Simulation summary

We ran HSE06 on r²SCAN geometries on an In atom (neighbours O at 2.01, 2.12, 2.17, 2.40 and 2.51 Å; nearest metal Zn at 3.13 Å; 2.28 Å from the defect) at an O vacancy (charge +2; the missing O was bonded to 1 In and 2 Zn; nearest metals In at 2.3 Å, Zn at 2.6 Å, Zn at 2.9 Å, Zn at 2.9 Å and Zn at 3.1 Å) in amorphous oxide with a metal composition of In:Ga:Zn = 1:3:6 (remark: such values missed their lab check, which had only other elements; a learned potential made the glass; the sign means little, as η is near 1) and found that its quadrupole coupling C_Q of ¹¹⁵In is 303 MHz and its field-gradient asymmetry η is 0.89.
When a S substitutional on O in α-quartz silicon dioxide (N↑ − N↓ equivalent to 1 μB at q = +1 and 0 μB at q = 0) is calculated with r2SCAN (remark: this method missed its lab check), the transition level above valence band (+1/0) is 0.79 eV and the transition level below conduction band (+1/0) is 5.82 eV.